First-principles data

formula  symmetry  method  result
Ba3In2As4  C2/m  DFT-r2SCAN  mass density 5.478 g/cm³; mean nearest-neighbour (NN) spacing 2.885 angstrom; lattice constant a 17.12 angstrom; length of lattice vector b 4.425 angstrom; cell length c 8.004 angstrom; lattice angle β of the conventional cell 109.8 degrees
Sc4As3S  Cmmm  DFT-r2SCAN  heat of formation -1.78 eV/atom